Simulation summary

Cd2Zn3O5 in R3m was studied in SevenNet-0 (machine-learned potential) (remark: without LO-TO splitting), where its top optical phonon equals 542 cm⁻¹.